First-principles data

Compound; Case; Method; Remark; Result
clean Ir(100) surface after uptake of 3.4 O atoms/nm²; reaction O(g) → O(surface), surface unit cell of 1.18 nm²; RPBE//r2SCAN+rVV10; r2SCAN+rVV10 missed its lab check; mean ΔE_rxn from zero up to this coverage -4.57 eV
initially bare Pd(111), after adsorbing 7.6 F per nm²; reaction HF(g) → F(surface) + 1/2 H2(g), 0.79 nm² cell; RPBE//r2SCAN+rVV10; "r2SCAN+rVV10 missed its lab check; a rebuilt layer, which a real surface needn't reach; its electronic state is in doubt; r2SCAN+rVV10's magnetism here may be an artefact"; mean ΔE_rxn from zero up to this coverage 0.95 eV
Ge(110), with one H on each top Ge atom, after adsorbing 1.5 O per nm²; reaction 1/2 O2(g) → O(surface), 1.36 nm² cell; r2SCAN+rVV10; this method missed its lab check on metals; "mean ΔE_rxn from zero up to this coverage -2.65 eV; ΔE_r averaged over the coverage interval starting at 0.7 nm⁻² and ending at this coverage -2.74 eV"
initially clean GaN(10-10) after adsorption of 6.1 H atoms per nm²; reaction 1/2 H2(g) → H(surface), surface unit cell of 0.99 nm²; HSE06//r2SCAN+rVV10; not checked against measurements; "mean ΔE_rxn from zero up to this coverage -0.97 eV; ΔE_r averaged over the coverage interval starting at 4.1 nm⁻² and ending at this coverage -0.88 eV"
Br adsorbed on clean Si(111)-2×2 (adatom and rest-atom structure), 11.7 atoms/nm²; reaction HBr(g) → Br(surface) + 1/2 H2(g), surface unit cell of 1.53 nm²; rev-vdW-DF2//r2SCAN+rVV10; "r2SCAN+rVV10 missed its lab check on metals; a rebuilt layer, which a real surface needn't reach; this coverage is unstable against its neighbours, or a lower structure was missed"; mean ΔE_rxn from zero up to this coverage -1.19 eV
initially clean InP(110) after adsorption of 8.2 O atoms per nm²; reaction 1/2 O2(g) → O(surface), surface unit cell of 1.47 nm²; r2SCAN+rVV10; "this method missed its lab check on metals; a rebuilt layer, which a real surface needn't reach"; "mean ΔE_rxn from zero up to this coverage -3.10 eV; ΔE_r averaged over the coverage interval starting at 4.1 nm⁻² and ending at this coverage -3.12 eV"
clean Au(111) surface after uptake of 3.4 Cl atoms/nm²; reaction HCl(g) → Cl(surface) + 1/2 H2(g), surface unit cell of 0.87 nm²; RPBE//r2SCAN+rVV10; r2SCAN+rVV10 missed its lab check; mean ΔE_rxn from zero up to this coverage 0.38 eV
clean Ag(111) surface after uptake of 3.5 H atoms/nm²; reaction H(g) → H(surface), surface unit cell of 0.86 nm²; r2SCAN+rVV10; this method missed its lab check; mean ΔE_rxn from zero up to this coverage -2.26 eV
initially bare tetragonal SrTiO3(001), SrO-ended, after adsorbing 5.0 HCl per nm²; reaction HCl(g) → HCl(surface, split or whole), 1.21 nm² cell; rev-vdW-DF2//r2SCAN+rVV10; "not checked against measurements; a rebuilt layer, which a real surface needn't reach"; "mean ΔE_rxn from zero up to this coverage -2.02 eV; ΔE_r averaged over the coverage interval starting at 2.5 nm⁻² and ending at this coverage -1.79 eV"
initially bare amorphous-phase Al2O3 with 9.9 × 10¹⁴ S atoms/cm² incorporated in place of O; reaction O(surface) + 1/2 S2(g) → S(surface) + 1/2 O2(g), surface unit cell of 1.11 nm²; HSE06//r2SCAN+rVV10; "not checked against measurements; a rebuilt layer, which a real surface needn't reach; one patch of a glass that a learned potential made; the slab may be too thin"; mean ΔE_rxn from zero up to this coverage 2.33 eV
initially clean RuAl(110) after adsorption of 4.0 O atoms per nm²; reaction 1/2 O2(g) → O(surface), surface unit cell of 1.00 nm²; r2SCAN+rVV10; "this method missed its lab check; a rebuilt layer, which a real surface needn't reach; r2SCAN+rVV10's magnetism here may be an artefact"; "mean ΔE_rxn from zero up to this coverage -3.79 eV; ΔE_r averaged over the coverage interval starting at 1.0 nm⁻² and ending at this coverage -3.96 eV"
initially clean α-MoO3(010) surface after adsorption of 1.5 HCl molecules per nm²; reaction HCl(g) → HCl(surface, split or whole), surface unit cell of 1.29 nm²; rev-vdW-DF2//r2SCAN+rVV10; "not checked against measurements; the slab may be too thin"; "mean ΔE_rxn from zero up to this coverage -0.18 eV; ΔE_r averaged over the coverage interval starting at 0.8 nm⁻² and ending at this coverage -0.21 eV"
clean Ru(10-10) surface after uptake of 8.7 N atoms/nm²; reaction NH3(g) → N(surface) + 3/2 H2(g), surface unit cell of 0.92 nm²; RPBE//r2SCAN+rVV10; "r2SCAN+rVV10 missed its lab check; r2SCAN+rVV10's magnetism here may be an artefact"; mean ΔE_rxn from zero up to this coverage 0.64 eV
β-Si3N4(10-10) with 4.5 NH2 per nm² and 4.5 NH per nm², after exchanging 1.5 NH2 per nm² for F; reaction NH2(surface) + 1/2 F2(g) → F(surface) + 1/2 N2(g) + H2(g), surface unit cell of 1.32 nm²; HSE06//r2SCAN+rVV10; not checked against measurements; mean ΔE_rxn from zero up to this coverage -2.94 eV
initially bare anatase TiO2(001), after replacing 3.1 O per nm² by 2 Br each; reaction O(surface) + 2 HBr(g) → 2 Br(surface) + H2O(g), 1.28 nm² cell; rev-vdW-DF2//r2SCAN+rVV10; "not checked against measurements; a rebuilt layer, which a real surface needn't reach; the starting surface has a lower form"; ΔE_r averaged over the coverage interval starting at 1.6 nm⁻² and ending at this coverage -0.84 eV
(100) surface of Si0.5Ge0.5, reconstructed p(2×2) with buckled dimers and initially bare, after adsorbing 1.6 H per square nanometre; reaction 1/2 H2(g) → H(surface), surface unit cell of 1.23 nm²; HSE06//r2SCAN+rVV10; "r2SCAN+rVV10 missed its lab check on metals; one random arrangement of the alloy"; mean ΔE_rxn from zero up to this coverage -0.79 eV
rearranged form of bare C54-TiSi2(001), after adsorbing 0.6 N per nm²; reaction N(g) → N(surface), 1.57 nm² cell; RPBE//r2SCAN+rVV10; "not checked against measurements; a rebuilt layer, which a real surface needn't reach"; mean ΔE_rxn from zero up to this coverage -6.03 eV
diamond(100)-(2×1), with one H on each dimer atom, after replacing 11.9 H per nm² by F; reaction H(surface) + 1/2 F2(g) → F(surface) + 1/2 H2(g), surface unit cell of 1.01 nm²; RPBE//r2SCAN+rVV10; r2SCAN+rVV10 missed its lab check on metals; mean ΔE_rxn from zero up to this coverage -1.59 eV
NiSi(010) (Pnma, b < a and b < c) with 14.2 N atoms per nm² adsorbed on the clean surface; reaction N(g) → N(surface), surface unit cell of 1.13 nm²; RPBE//r2SCAN+rVV10; "not checked against measurements; a rebuilt layer, which a real surface needn't reach; the starting surface has a lower form"; mean ΔE_rxn from zero up to this coverage -5.36 eV
clean Nb(110) surface after uptake of 3.3 I atoms/nm²; reaction I(g) → I(surface), surface unit cell of 0.92 nm²; r2SCAN+rVV10; this method missed its lab check; mean ΔE_rxn from zero up to this coverage -4.29 eV
H-terminated 4H-SiC(000-1) (one H per top C) with 12.2 H per nm² replaced by I; reaction H(surface) + 1/2 I2(g) → I(surface) + 1/2 H2(g), surface unit cell of 0.98 nm²; r2SCAN+rVV10; "this method missed its lab check on metals; a rebuilt layer, which a real surface needn't reach; on the hexagonally stacked one of this polytype's two terraces"; mean ΔE_rxn from zero up to this coverage 1.69 eV
CoSi2(111) with Si–Co–Si trilayer termination and 3.6 Cl atoms nm⁻² adsorbed on the initially clean surface; reaction HCl(g) → Cl(surface) + 1/2 H2(g), surface unit cell of 1.10 nm²; RPBE//r2SCAN+rVV10; not checked against measurements; mean ΔE_rxn from zero up to this coverage -0.64 eV
clean Rh(111) surface after uptake of 8.0 F atoms/nm²; reaction 1/2 F2(g) → F(surface), surface unit cell of 0.75 nm²; rev-vdW-DF2//r2SCAN+rVV10; "r2SCAN+rVV10 missed its lab check; r2SCAN+rVV10's magnetism here may be an artefact"; "mean ΔE_rxn from zero up to this coverage -2.47 eV; ΔE_r averaged over the coverage interval starting at 5.4 nm⁻² and ending at this coverage -2.34 eV"
bare m-ZrO2(001) + 11.2 HF(ads)/nm² in a rearranged geometry; reaction HF(g) → HF(surface, split or whole), surface unit cell of 1.07 nm²; r2SCAN+rVV10; "not checked against measurements; a rebuilt layer, which a real surface needn't reach"; "mean ΔE_rxn from zero up to this coverage -1.79 eV; ΔE_r averaged over the coverage interval starting at 8.4 nm⁻² and ending at this coverage -1.39 eV"
AlN(0001) at θ(F) = 0.75 ML with respect to top-layer Al, with 1.0 × 10¹⁴ HF cm⁻² adsorbed; reaction HF(g) → HF(surface, split or whole), surface unit cell of 1.00 nm²; HSE06//r2SCAN+rVV10; "not checked against measurements; a rebuilt layer, which a real surface needn't reach; the polar slab has an unscreened field"; mean ΔE_rxn from zero up to this coverage -1.52 eV
initially bare α-quartz SiO2(0001), closed by siloxane bridges, after replacing 2.8 O per nm² by S; reaction O(surface) + 1/2 S2(g) → S(surface) + 1/2 O2(g), surface unit cell of 1.44 nm²; RPBE//r2SCAN+rVV10; not checked against measurements; mean ΔE_rxn from zero up to this coverage 2.74 eV
initially bare rutile GeO2(110), after replacing 3.7 O per nm² by S; reaction O(surface) + H2S(g) → S(surface) + H2O(g), surface unit cell of 1.07 nm²; HSE06//r2SCAN+rVV10; "not checked against measurements; a rebuilt layer, which a real surface needn't reach; sensitive to the slab's thickness"; "mean ΔE_rxn from zero up to this coverage 0.09 eV; ΔE_r averaged over the coverage interval starting at 2.8 nm⁻² and ending at this coverage 0.05 eV"
initially clean ZrN(100) after adsorption of 9.5 H atoms per nm²; reaction 1/2 H2(g) → H(surface), surface unit cell of 0.84 nm²; RPBE//r2SCAN+rVV10; not checked against measurements; "mean ΔE_rxn from zero up to this coverage 0.11 eV; ΔE_r averaged over the coverage interval starting at 7.2 nm⁻² and ending at this coverage 0.03 eV"
H-adsorbed wurtzite ZnO(10-10) (6.0 atoms/nm², initially bare); reaction 1/2 H2(g) → H(surface), surface unit cell of 1.34 nm²; RPBE//r2SCAN+rVV10; not checked against measurements; mean ΔE_rxn from zero up to this coverage -0.24 eV
initially bare GaAs(110) surface at HCl coverage of 0.7 nm⁻²; reaction HCl(g) → HCl(surface, split or whole), surface unit cell of 1.35 nm²; rev-vdW-DF2//r2SCAN+rVV10; r2SCAN+rVV10 missed its lab check on metals; mean ΔE_rxn from zero up to this coverage -1.12 eV
hydroxylated MgO(111) (13.1 bridging OH/nm²) after OH → F exchange at 6.6 sites per nm²; reaction OH(surface) + HF(g) → F(surface) + H2O(g), surface unit cell of 0.92 nm²; RPA@PBEsol//r2SCAN+rVV10; not checked against measurements; mean ΔE_rxn from zero up to this coverage -0.84 eV